DFT (LDA) run on BiSbTe2Br2 in Pm finished: atomic volume = 33 Å³ per atom
hybrid DFT (HSE06) run on CdTa2O6 in Imm2, on the lattice of ZnTa2O6 finished: calculated smallest valence-to-conduction band gap at the same k-point = 4.542 eV